Within rev-vdW-DF2, adsorbed CH3C(CH3)OH on Mo(110) is found to have a net Bader charge of the adsorbate of -0.52 e, a ΔΦ (after minus before adsorption) at one adsorbate per 1.12 nm² of -0.78 eV and a highest adsorbate normal-mode frequency (harmonic approximation) of 3405 cm-1. Within rev-vdW-DF2, Ti(CH3)(ads) on TiSi2(021) (C49 structure, Si termination, a < c < b) is found to have a net Bader charge of the adsorbate of 0.48 e, a ΔΦ (after minus before adsorption) at one adsorbate per 1.36 nm² of -0.62 eV and a highest adsorbate normal-mode frequency (harmonic approximation) of 3038 cm-1. Within r2SCAN+rVV10, SiH4 on the bare AlN(10-10) surface (coverage 1.08 per nm², intact) (remark: at best metastable, as a reacted form is lower in r2SCAN+rVV10) is found to have a net Bader charge of the adsorbate of -0.06 e and a ΔE_vac on adsorption of -0.29 eV. Within r2SCAN+rVV10, BuPO3H2 adsorbed on amorphous SiO2 with 2.1 OSiMe3 and 2.1 OH per nm² (coverage 0.69 per nm², intact) (remark: one small patch, and a learned potential made the glass; the surface is metastable, as it has a lower form) is found to have a net Bader charge of the adsorbate of -0.01 e and a ΔE_vac on adsorption of -0.36 eV.